Computed values

## amorphous indium gallium zinc oxide with an atomic ratio of In:Ga:Zn = 4:2:3, O atom (bonded to 2 In and 1 Ga; 2.52 Å from the defect) at interstitial H (charge -1; as H on metal; nearest metals In at 1.7 Å, In at 2.1 Å, Zn at 2.9 Å, Ga at 3.0 Å and In at 3.1 Å)
HSE06 on r2SCAN geometries results
remark: such values missed their lab check; a learned potential made the glass; usually not the lowest form at this charge
quadrupole coupling C_Q of ¹⁷O: 4.52 MHz

## InGaZnO4 with an amorphous structure, O atom (bonded to 2 In and 1 Ga; 1.41 Å from the defect) at an O vacancy holding two H (charge +2; as one H on metal and a hydroxyl; the missing O was bonded to 3 In; nearest metals In at 2.0 Å, In at 2.1 Å, In at 2.3 Å, Zn at 3.1 Å and In at 3.2 Å)
r2SCAN meta-GGA results
remark: such values missed their lab check; a learned potential made the glass
quadrupole coupling C_Q of ¹⁷O: 3.05 MHz
field-gradient asymmetry η: 0.23

## amorphous oxide of In and Ga in the atomic ratio 1:1, O atom (neighbours In at 2.14 Å (which has 6 O), In at 2.17 Å (6 O), In at 2.21 Å (5 O), In at 2.22 Å (5 O); 3.46 Å from the defect) at an O vacancy holding one H (charge +1; as H on metal; the missing O was bonded to 4 In; nearest metals In at 2.2 Å, In at 2.3 Å, In at 2.4 Å, In at 2.5 Å and In at 3.7 Å)
LAK on r2SCAN geometries results
remark: such values missed their lab check; a learned potential made the glass
quadrupole coupling C_Q of ¹⁷O: -1.44 MHz
field-gradient asymmetry η: 0.63

## amorphous indium gallium zinc oxide with an atomic ratio of In:Ga:Zn = 2:1:1, O atom (bonded to 2 In and 1 Ga; 1.89 Å from the defect) at an O vacancy (charge +2; the missing O was bonded to 1 In, 1 Ga and 2 Zn; nearest metals Zn at 1.9 Å, Ga at 2.0 Å, In at 2.0 Å, Zn at 2.7 Å and Zn at 3.7 Å)
HSE06 on r2SCAN geometries results
remark: such values missed their lab check; a learned potential made the glass; includes a lasting rearrangement of the glass
quadrupole coupling C_Q of ¹⁷O: 6.14 MHz

## amorphous indium gallium zinc oxide with an atomic ratio of In:Ga:Zn = 3:1:2, O atom (bonded to 2 In, 1 Ga and 1 Zn; 3.04 Å from the defect) at an O vacancy holding two H (charge +2; as one H on metal and a hydroxyl; the missing O was bonded to 2 In and 1 Ga; nearest metals In at 2.1 Å, In at 2.4 Å, Ga at 2.4 Å, Ga at 3.2 Å and Zn at 3.5 Å)
HSE06 on r2SCAN geometries results
remark: such values missed their lab check; a learned potential made the glass
quadrupole coupling C_Q of ¹⁷O: -1.98 MHz

## amorphous indium gallium zinc oxide with an atomic ratio of In:Ga:Zn = 2:1:3, O atom (bonded to 2 In and 1 Ga; 3.48 Å from the defect) at an O vacancy (charge +2; the missing O was bonded to 2 In and 2 Zn; nearest metals Zn at 2.5 Å, Zn at 2.5 Å, In at 2.5 Å, In at 3.0 Å and Zn at 3.1 Å)
LAK on r2SCAN geometries results
remark: such values missed their lab check; a learned potential made the glass
quadrupole coupling C_Q of ¹⁷O: 4.87 MHz

## amorphous indium gallium zinc oxide with an atomic ratio of In:Ga:Zn = 10:1:1, O atom (bonded to 3 In at 2.04 to 2.15 Å), defect-free, melt-quenched sample 1
HSE06 on r2SCAN geometries results
remark: such values missed their lab check; a learned potential made the glass
quadrupole coupling C_Q of ¹⁷O: 4.72 MHz

## amorphous In-Ga-Zn oxide (In:Ga:Zn = 1:3:6), O atom (bonded to 1 In and 3 Zn at 1.99 to 2.22 Å), defect-free, quenched sample 2
r2SCAN meta-GGA results
remark: such values missed their lab check; a learned potential made the glass
quadrupole coupling C_Q of ¹⁷O: 3.30 MHz
field-gradient asymmetry η: 0.65

## amorphous indium gallium zinc oxide with an atomic ratio of In:Ga:Zn = 1:3:2, O atom (neighbours Ga at 1.91 Å (which has 5 O), Zn at 1.94 Å (4 O), Zn at 2.07 Å (4 O), Zn at 2.22 Å (4 O); 3.93 Å from the defect) at an O vacancy (charge 0; the missing O was bonded to 3 In and 1 Ga; nearest metals Ga at 1.7 Å, In at 2.2 Å, In at 2.5 Å, In at 2.6 Å and Zn at 3.1 Å)
r2SCAN meta-GGA results
remark: such values missed their lab check; a learned potential made the glass
quadrupole coupling C_Q of ¹⁷O: 4.08 MHz
field-gradient asymmetry η: 0.37

## In2O3 with an amorphous structure, O atom (bonded to 4 In at 2.11 to 2.59 Å) (the lower in coupling of 2 such), defect-free, melt-quenched sample 4
r2SCAN with semicore states results
remark: such values missed their lab check; a learned potential made the glass
quadrupole coupling C_Q of ¹⁷O: -3.01 MHz

## amorphous indium gallium zinc oxide with an atomic ratio of In:Ga:Zn = 1:4:1, O atom (bonded to 3 Ga; 2.59 Å from the defect) at interstitial H (charge -1; as H on metal; nearest metals Ga at 1.5 Å, Zn at 1.7 Å, Ga at 2.9 Å, Ga at 3.3 Å and Ga at 3.4 Å)
LAK on r2SCAN geometries results
remark: such values missed their lab check; a learned potential made the glass; usually not the lowest form at this charge
quadrupole coupling C_Q of ¹⁷O: 4.78 MHz

## amorphous indium gallium zinc oxide with an atomic ratio of In:Ga:Zn = 2:2:1, O atom (bonded to 2 Ga and 1 Zn; 2.74 Å from the defect) at interstitial H (charge -1; as H on metal; nearest metals Zn at 1.6 Å, In at 1.9 Å, In at 3.0 Å, Zn at 3.3 Å and Zn at 3.3 Å)
r2SCAN meta-GGA results
remark: such values missed their lab check; a learned potential made the glass; usually not the lowest form at this charge; includes a lasting rearrangement of the glass
quadrupole coupling C_Q of ¹⁷O: 5.55 MHz
field-gradient asymmetry η: 0.43